Simulation summary

A sheet of GeBi2Te4 [R-3m] (2 layers) was studied in LDA, where its electron affinity (EA) equals 4.53 eV.